Simulation summary

Within HSE06, Cr on Ga's site in wurtzite GaN in P63mc (charge +1, spin 1, about C3v symmetry, nucleus: Ga with 4 N at 1.94 to 1.96 Å, 6.07 Å from the atom with the most spin, mean of 6 alike) is found to have a quadrupole coupling eQVzz/h of ⁶⁹Ga of 4.47 MHz, a field-gradient asymmetry η of 0.07 and a net spin on the atom (in its Voronoi cell) of 0.000 electrons.
Within r2SCAN on HSE06 geometries, a pair made of N substituting for O and Si substituting for Ga in indium gallium zinc oxide (InGaZnO4) in P2/m (Ga and Zn ordered in rows, charge +1, spin 1/2, on the O site with 2 Ga and 2 Zn at a mean 2.03 Å, about C1 symmetry, nucleus: Ga with 4 O at 1.86 to 2.15 Å and 1 N at 1.99 Å, 1.99 Å from the atom with the most spin) is found to have a quadrupole coupling eQVzz/h of ⁶⁹Ga of 12.3 MHz and a net spin on the atom (in its Voronoi cell) of -0.009 electrons.